Relaxed structures from a DFT study of Ta on Si's site at the perfect screw dislocation in Si (Fd-3m)

They can include metastable forms and reference structures, such as a clean host or a free molecule. Learned potentials proposed many of the starting structures, and made any amorphous part.

The defect in the dipole's cell (Si575Ta, charge +1), relaxed in r2SCAN:
576
Lattice="20.3435 -18.8596 1.9249 19.8426 18.8596 -1.9245 0 0 15.3992" pbc="T T T"
Si 28.891 9.812 -0.954
Si 13.277 8.989 -0.723
Si 26.659 9.065 -0.737
Si 13.275 6.626 -0.643
Si 15.502 9.777 -0.564
Si 24.411 13.011 -0.575
Si 17.765 5.876 -0.462
Si 24.443 5.919 -0.527
Si 19.974 9.04 -0.495
Si 22.195 9.845 -0.534
Si 15.499 12.134 -0.538
Si 22.188 12.204 -0.485
Si 17.719 12.936 -0.454
Si 19.983 6.683 -0.448
Si 17.794 3.522 -0.317
Si 17.7 15.291 -0.324
Si 19.91 16.105 -0.295
Si 19.831 18.457 -0.052
Si 15.741 0.363 -0.026
Si 22.29 0.413 -0.038
Si 39.033 0.385 -0.002
Si 13.574 -0.453 0.05
Si 26.668 -0.366 0.07
Si 5.59 0.44 0.081
Si 24.65 -3.512 0.4
Si 13.507 -2.812 0.361
Si 28.76 0.567 0.418
Si 5.483 2.785 0.358
Si 34.532 3.486 0.398
Si 26.868 -2.69 0.541
Si 32.314 2.683 0.534
Si 11.321 -3.702 0.645
Si 7.716 3.507 0.607
Si 11.307 -6.022 0.72
Si 7.709 5.882 0.699
Si 29.149 -6.66 0.826
Si 30.012 6.675 0.854
Si 30.022 9.033 0.925
Si 9.055 -6.687 1.044
Si 9.924 6.652 1.041
Si 9.925 9.017 0.956
Si 31.36 -5.875 1.14
Si 31.375 -3.494 1.229
Si 27.758 6.021 1.181
Si 12.159 9.767 1.164
Si 25.547 9.849 1.236
Si 12.206 2.679 1.348
Si 27.737 3.707 1.264
Si 14.41 5.848 1.33
Si 25.546 12.214 1.299
Si 6.762 -2.664 1.38
Si 16.633 6.646 1.436
Si 23.325 6.705 1.408
Si 16.626 9.003 1.38
Si 23.32 9.064 1.373
Si 18.846 9.806 1.428
Si 14.383 12.913 1.379
Si 4.542 -3.486 1.501
Si 33.604 -2.785 1.517
Si 14.428 3.489 1.488
Si 21.105 5.904 1.485
Si 18.836 12.163 1.468
Si 21.055 12.968 1.463
Si 10.289 -0.548 1.607
Si 18.918 2.735 1.643
Si 25.563 2.799 1.552
Si 21.129 3.548 1.624
Si 21.025 15.323 1.604
Si 23.334 -0.381 1.946
Si 33.529 -0.446 1.863
Si 2.183 0.414 1.904
Si 12.411 0.355 1.886
Si 18.992 0.386 1.916
Si 25.493 0.443 1.891
Si 35.734 0.368 1.927
Si 16.785 -0.431 1.96
Si 6.668 -0.34 2.03
Si 19.147 -16.124 2.178
Si 21.36 -15.309 2.201
Si 21.282 -3.542 2.211
Si 16.835 -2.784 2.188
Si 21.342 -12.954 2.331
Si 19.088 -6.701 2.339
Si 21.306 -5.896 2.349
Si 14.623 -3.589 2.292
Si 23.493 -2.724 2.26
Si 35.662 2.711 2.27
Si 4.355 3.57 2.284
Si 16.883 -12.216 2.375
Si 23.562 -12.152 2.406
Si 16.875 -9.859 2.425
Si 23.562 -9.794 2.438
Si 19.097 -9.057 2.381
Si 14.633 -5.944 2.421
Si 14.66 -13.015 2.468
Si 25.788 -6.632 2.51
Si 10.157 -2.773 2.514
Si 12.414 -9.09 2.624
Si 25.783 -8.988 2.573
Si 12.418 -6.741 2.631
Si 28.042 -3.493 2.57
Si 31.158 3.501 2.572
Si 28.023 -5.862 2.689
Si 8.81 2.865 2.654
Si 31.154 5.863 2.705
Si 8.706 0.56 2.932
Si 28.773 0.6 2.889
Si 28.894 9.835 2.904
Si 7.936 -5.867 3.036
Si 11.057 5.848 3.035
Si 32.512 -6.739 3.066
Si 28.907 2.906 3.103
Si 13.283 8.986 3.136
Si 26.66 9.089 3.148
Si 7.947 -3.497 3.155
Si 30.252 -2.752 3.165
Si 11.06 3.481 3.18
Si 13.285 6.628 3.215
Si 26.654 6.738 3.16
Si 24.437 5.94 3.337
Si 15.505 9.778 3.289
Si 22.193 9.836 3.314
Si 15.501 12.135 3.317
Si 24.409 12.997 3.264
Si 34.722 -3.593 3.434
Si 17.759 5.869 3.387
Si 19.98 6.676 3.401
Si 19.971 9.033 3.353
Si 22.186 12.194 3.362
Si 17.718 12.94 3.402
Si 36.932 -2.784 3.544
Si 3.391 -2.719 3.483
Si 15.569 2.703 3.476
Si 17.787 3.512 3.532
Si 24.448 3.586 3.469
Si 17.694 15.296 3.536
Si 22.243 2.77 3.574
Si 19.903 16.108 3.564
Si 3.223 -0.379 3.825
Si 36.89 -0.433 3.798
Si 26.757 -0.33 3.766
Si 15.621 0.36 3.84
Si 39.088 0.384 3.844
Si 19.811 18.455 3.85
Si 13.392 -0.457 3.936
Si 20.104 -0.401 3.873
Si 5.394 0.433 3.902
Si 22.289 0.422 3.855
Si 32.518 0.37 3.878
Si 22.487 -16.096 4.1
Si 18.034 -15.341 4.142
Si 17.955 -3.568 4.129
Si 20.166 -2.753 4.107
Si 30.401 -0.544 4.103
Si 24.637 -3.491 4.242
Si 13.497 -2.802 4.212
Si 5.465 2.791 4.211
Si 18.007 -12.986 4.279
Si 24.683 -12.936 4.333
Si 20.227 -12.18 4.268
Si 20.219 -9.823 4.308
Si 22.442 -9.02 4.349
Si 15.757 -6.724 4.334
Si 22.436 -6.662 4.297
Si 17.975 -5.923 4.258
Si 26.853 -2.666 4.35
Si 34.528 3.494 4.257
Si 13.542 -12.234 4.44
Si 15.76 -9.08 4.366
Si 24.658 -5.854 4.39
Si 32.308 2.693 4.397
Si 26.906 -12.156 4.502
Si 13.541 -9.882 4.504
Si 26.908 -9.801 4.512
Si 11.263 -3.524 4.461
Si 7.652 3.68 4.494
Si 11.269 -5.898 4.557
Si 7.665 5.998 4.565
Si 29.146 -6.692 4.671
Si 30.022 6.665 4.695
Si 29.137 -9.05 4.751
Si 9.926 9.018 4.807
Si 30.023 9.026 4.77
Si 9.053 -6.663 4.904
Si 9.918 6.661 4.888
Si 31.399 -6.028 4.975
Si 31.428 -3.709 5.012
Si 27.799 5.921 5.038
Si 12.163 9.749 5.036
Si 27.797 3.558 5.122
Si 25.531 9.877 5.095
Si 6.772 -2.697 5.2
Si 12.215 2.65 5.227
Si 14.408 5.838 5.189
Si 16.627 8.999 5.231
Si 23.314 9.069 5.229
Si 25.531 12.23 5.158
Si 14.383 12.909 5.237
Si 4.55 -3.505 5.338
Si 14.435 3.474 5.347
Si 21.1 5.907 5.34
Si 16.632 6.64 5.288
Si 23.317 6.711 5.268
Si 18.849 9.805 5.278
Si 18.843 12.162 5.317
Si 21.063 12.97 5.312
Si 33.603 -2.811 5.358
Si 25.58 2.8 5.393
Si 8.687 0.53 5.454
Si 18.916 2.737 5.495
Si 21.127 3.551 5.48
Si 21.038 15.327 5.45
Si 33.666 -0.458 5.711
Si 6.566 -0.373 5.734
Si 25.673 0.457 5.695
Si 16.801 -0.429 5.774
Si 23.461 -0.369 5.786
Si 2.18 0.41 5.817
Si 18.999 0.387 5.76
Si 35.827 0.358 5.777
Si 12.305 0.324 5.879
Si 19.164 -16.125 6.029
Si 21.374 -15.317 6.05
Si 16.836 -2.781 6.033
Si 14.623 -3.59 6.139
Si 21.291 -3.531 6.065
Si 23.504 -2.714 6.112
Si 35.675 2.699 6.113
Si 4.349 3.567 6.143
Si 21.35 -12.961 6.182
Si 16.886 -12.209 6.228
Si 19.101 -9.05 6.234
Si 19.093 -6.694 6.193
Si 21.313 -5.887 6.2
Si 14.665 -13.009 6.328
Si 23.569 -12.16 6.257
Si 16.879 -9.852 6.278
Si 23.561 -9.804 6.287
Si 25.781 -6.664 6.348
Si 14.637 -5.945 6.264
Si 12.412 -9.083 6.448
Si 25.788 -9.025 6.415
Si 12.412 -6.726 6.435
Si 28.002 -3.519 6.374
Si 8.819 2.754 6.361
Si 31.142 3.496 6.434
Si 28.004 -5.883 6.523
Si 10.167 -2.882 6.507
Si 30.394 -0.597 6.585
Si 31.145 5.862 6.558
Si 30.254 -2.905 6.837
Si 10.268 -0.576 6.782
Si 28.894 9.818 6.75
Si 32.52 -6.768 6.942
Si 7.919 -5.861 6.897
Si 11.041 5.846 6.88
Si 7.917 -3.495 7.035
Si 28.926 2.803 7.036
Si 11.029 3.478 7.003
Si 26.656 6.734 6.972
Si 13.28 8.975 7
Si 26.658 9.082 6.976
Si 13.276 6.617 7.071
Si 15.503 9.772 7.141
Si 24.412 13.011 7.129
Si 17.764 5.877 7.24
Si 24.445 5.93 7.183
Si 19.974 9.04 7.207
Si 22.195 9.846 7.169
Si 15.503 12.129 7.169
Si 22.189 12.204 7.217
Si 34.714 -3.596 7.284
Si 3.413 -2.721 7.326
Si 15.584 2.708 7.335
Si 24.465 3.574 7.32
Si 19.983 6.684 7.255
Si 17.721 12.934 7.25
Si 36.918 -2.783 7.406
Si 22.256 2.767 7.423
Si 17.795 3.523 7.386
Si 17.699 15.288 7.381
Si 19.909 16.104 7.408
Si 32.386 0.293 7.587
Si 3.365 -0.378 7.685
Si 20.131 -0.397 7.722
Si 26.691 -0.362 7.722
Si 36.811 -0.439 7.72
Si 15.74 0.366 7.679
Si 22.356 0.419 7.697
Si 39.017 0.378 7.731
Si 19.834 18.455 7.662
Si 13.575 -0.451 7.752
Si 5.591 0.439 7.783
Si 28.815 0.561 7.821
Si 22.478 -16.096 7.968
Si 18.04 -15.341 7.988
Si 17.956 -3.56 7.98
Si 20.172 -2.75 7.961
Si 18.011 -12.987 8.127
Si 20.229 -12.182 8.115
Si 22.436 -6.666 8.146
Si 17.972 -5.917 8.109
Si 24.641 -3.508 8.087
Si 13.509 -2.81 8.063
Si 5.482 2.784 8.06
Si 34.522 3.462 8.093
Si 24.682 -12.937 8.195
Si 20.222 -9.826 8.157
Si 15.757 -9.078 8.218
Si 22.442 -9.023 8.197
Si 15.752 -6.721 8.186
Si 24.658 -5.866 8.231
Si 26.859 -2.695 8.199
Si 32.308 2.63 8.209
Si 13.532 -12.223 8.291
Si 11.322 -3.7 8.347
Si 7.715 3.507 8.308
Si 26.898 -12.14 8.402
Si 13.528 -9.86 8.352
Si 26.9 -9.791 8.389
Si 11.31 -6.019 8.421
Si 7.708 5.882 8.401
Si 29.132 -6.691 8.512
Si 29.135 -9.052 8.604
Si 30.025 6.671 8.552
Si 30.027 9.031 8.627
Si 9.057 -6.682 8.748
Si 9.924 6.651 8.744
Si 9.923 9.015 8.659
Si 31.37 -5.997 8.816
Si 31.43 -3.659 8.779
Si 27.777 3.683 8.938
Si 27.779 6.006 8.878
Si 12.153 9.774 8.885
Si 25.547 9.852 8.947
Si 12.205 2.68 9.049
Si 14.409 5.849 9.041
Si 25.546 12.216 9.005
Si 6.763 -2.664 9.08
Si 16.632 6.647 9.138
Si 23.325 6.709 9.114
Si 16.626 9.003 9.084
Si 23.32 9.066 9.077
Si 18.847 9.807 9.13
Si 14.38 12.916 9.081
Si 4.544 -3.486 9.202
Si 33.587 -2.799 9.207
Si 14.426 3.49 9.193
Si 21.107 5.904 9.188
Si 18.838 12.162 9.17
Si 21.056 12.968 9.164
Si 10.287 -0.548 9.305
Si 18.922 2.736 9.345
Si 25.603 2.806 9.253
Si 21.134 3.548 9.327
Si 21.027 15.322 9.304
Si 33.296 -0.483 9.63
Si 2.185 0.415 9.61
Si 12.407 0.356 9.585
Si 19 0.386 9.619
Si 25.677 0.459 9.635
Si 16.791 -0.43 9.661
Si 23.466 -0.364 9.69
Si 6.674 -0.339 9.73
Si 35.576 0.327 9.654
Si 19.139 -16.13 9.892
Si 21.354 -15.313 9.908
Si 21.301 -3.532 9.918
Si 16.838 -2.783 9.89
Si 21.338 -12.957 10.036
Si 19.094 -6.698 10.04
Si 21.316 -5.89 10.05
Si 14.624 -3.588 9.993
Si 23.523 -2.717 9.966
Si 35.614 2.674 9.983
Si 4.357 3.574 9.985
Si 16.878 -12.224 10.076
Si 23.559 -12.154 10.108
Si 16.875 -9.864 10.126
Si 23.559 -9.796 10.138
Si 19.098 -9.057 10.082
Si 14.635 -5.944 10.122
Si 14.655 -13.032 10.166
Si 25.779 -6.635 10.201
Si 28.028 -3.507 10.212
Si 10.156 -2.772 10.214
Si 12.418 -9.09 10.326
Si 25.781 -8.992 10.27
Si 12.42 -6.741 10.333
Si 29.111 0.534 10.269
Si 31.177 3.462 10.262
Si 28.018 -5.882 10.379
Si 8.812 2.868 10.354
Si 31.152 5.836 10.404
Si 30.299 -2.775 10.565
Si 8.709 0.562 10.632
Si 28.895 9.828 10.605
Si 7.936 -5.865 10.739
Si 11.058 5.851 10.738
Si 32.502 -6.727 10.79
Si 28.937 2.824 10.765
Si 26.667 9.069 10.848
Si 7.947 -3.496 10.857
Si 11.061 3.484 10.881
Si 13.281 6.639 10.924
Si 26.669 6.708 10.862
Si 13.276 9.003 10.851
Si 24.444 5.931 11.035
Si 15.503 9.783 10.991
Si 22.192 9.838 11.015
Si 15.497 12.139 11.018
Si 24.409 13.001 10.966
Si 34.711 -3.59 11.129
Si 17.758 5.87 11.087
Si 19.978 6.677 11.1
Si 19.971 9.034 11.054
Si 22.187 12.196 11.063
Si 17.716 12.942 11.101
Si 36.921 -2.783 11.244
Si 3.393 -2.717 11.183
Si 15.567 2.7 11.175
Si 17.784 3.513 11.229
Si 24.465 3.575 11.169
Si 17.691 15.298 11.232
Si 22.255 2.766 11.274
Si 19.902 16.109 11.261
Si 3.235 -0.377 11.523
Si 36.837 -0.431 11.486
Si 15.612 0.357 11.534
Si 39.053 0.382 11.537
Si 19.817 18.458 11.527
Si 13.386 -0.458 11.633
Si 20.123 -0.404 11.566
Si 26.962 -0.354 11.593
Si 5.402 0.437 11.6
Si 22.319 0.417 11.553
Si 31.98 0.149 11.675
Si 22.488 -16.095 11.803
Si 17.998 -15.365 11.848
Si 17.957 -3.572 11.829
Si 20.171 -2.756 11.809
Si 13.493 -2.803 11.911
Si 5.47 2.796 11.91
Si 17.989 -13.005 11.982
Si 24.685 -12.931 12.034
Si 20.213 -12.191 11.97
Si 20.214 -9.831 12.01
Si 22.439 -9.024 12.05
Si 15.756 -6.731 12.034
Si 22.437 -6.664 12
Si 17.975 -5.927 11.958
Si 24.642 -3.503 11.955
Si 34.44 3.415 11.962
Si 13.537 -12.253 12.138
Si 15.755 -9.09 12.067
Si 24.666 -5.863 12.095
Si 26.889 -2.701 12.054
Si 32.2 2.553 12.123
Si 26.909 -12.148 12.203
Si 13.537 -9.896 12.205
Si 26.91 -9.79 12.213
Si 11.26 -3.525 12.16
Ta 29.559 -1.049 12.154
Si 7.657 3.687 12.193
Si 11.268 -5.9 12.257
Si 7.67 6.007 12.265
Si 29.136 -6.675 12.366
Si 30.019 6.641 12.394
Si 29.141 -9.038 12.452
Si 9.928 9.035 12.507
Si 30.019 9.008 12.467
Si 9.052 -6.667 12.605
Si 9.922 6.674 12.587
Si 31.352 -5.912 12.652
Si 31.391 -3.537 12.678
Si 27.81 5.851 12.729
Si 12.147 9.818 12.729
Si 27.827 3.461 12.834
Si 25.533 9.872 12.789
Si 6.772 -2.695 12.9
Si 12.215 2.649 12.926
Si 14.409 5.835 12.886
Si 16.627 9.001 12.93
Si 23.315 9.066 12.926
Si 25.532 12.226 12.855
Si 14.376 12.926 12.932
Si 4.55 -3.502 13.039
Si 14.434 3.471 13.045
Si 21.1 5.907 13.035
Si 16.632 6.642 12.987
Si 23.318 6.708 12.962
Si 18.849 9.806 12.977
Si 18.842 12.163 13.015
Si 21.062 12.972 13.01
Si 33.607 -2.772 13.054
Si 25.588 2.766 13.09
Si 21.038 15.329 13.147
Si 8.69 0.532 13.154
Si 18.912 2.736 13.188
Si 21.123 3.552 13.171
Si 6.569 -0.371 13.434
Si 33.549 -0.419 13.359
Si 18.982 0.384 13.436
Si 25.69 0.424 13.432
Si 35.748 0.364 13.446
Si 16.789 -0.435 13.46
Si 23.463 -0.382 13.49
Si 2.184 0.414 13.505
Si 12.304 0.324 13.578
Si 19.153 -16.128 13.727
Si 21.368 -15.317 13.748
Si 16.83 -2.786 13.728
Si 14.618 -3.595 13.836
Si 21.291 -3.54 13.765
Si 23.51 -2.724 13.825
Si 35.657 2.701 13.807
Si 4.353 3.573 13.84
Si 21.349 -12.96 13.881
Si 16.852 -12.245 13.929
Si 19.087 -9.066 13.934
Si 19.087 -6.706 13.893
Si 21.308 -5.897 13.901
Si 14.622 -13.067 14.03
Si 23.571 -12.154 13.957
Si 16.862 -9.879 13.977
Si 23.567 -9.796 13.988
Si 14.632 -5.951 13.961
Si 12.406 -9.094 14.147
Si 25.798 -9.011 14.118
Si 12.408 -6.735 14.133
Si 25.793 -6.644 14.059
Si 28.037 -3.476 14.106
Si 8.822 2.756 14.06
Si 28.025 -5.859 14.23
Si 10.165 -2.881 14.207
Si 31.101 3.47 14.152
Si 31.126 5.842 14.267
Si 10.269 -0.575 14.483
Si 30.411 -0.398 14.53
Si 32.485 -6.667 14.641
Si 7.919 -5.861 14.595
Si 30.268 -2.764 14.575
Si 11.042 5.85 14.576
Si 7.916 -3.496 14.734
Si 11.031 3.48 14.701
Si 26.658 6.712 14.653
Si 28.903 2.757 14.819
Si 34.707 -3.583 14.98
Si 3.412 -2.719 15.024
Si 15.584 2.704 15.031
Si 24.456 3.562 15.009
Si 36.917 -2.778 15.1
Si 22.241 2.764 15.112
Si 3.363 -0.376 15.379
Si 20.084 -0.406 15.397
Si 36.832 -0.429 15.358
Si 32.468 0.36 15.352
Si 22.483 -16.092 15.661
Si 18.027 -15.343 15.682
Si 17.946 -3.568 15.674
Si 20.159 -2.757 15.653
Si 18.004 -12.99 15.824
Si 20.224 -12.184 15.811
Si 22.435 -6.668 15.848
Si 17.964 -5.925 15.806
Si 24.687 -12.931 15.893
Si 20.219 -9.829 15.855
Si 15.747 -9.088 15.916
Si 22.441 -9.024 15.896
Si 15.745 -6.729 15.884
Si 24.658 -5.868 15.942
Si 13.514 -12.24 15.992
Si 26.904 -12.13 16.101
Si 13.52 -9.873 16.05
Si 26.909 -9.778 16.092
Si 29.144 -9.029 16.305
